DFT results

- monoclinic HfO2 (P21/c), S on O's site next to Ta on Hf's site, in its lowest form at each charge: DD-r2SCAN (remark: the supercell may bias an open shell's anisotropy; not checked against measurements) strain derivative of the formation energy in charge state 0 under tensile biaxial strain in the (001) plane -254 meV/%, strain derivative of the defect formation energy under uniaxial tension along [100], charge state 0 -13 meV/%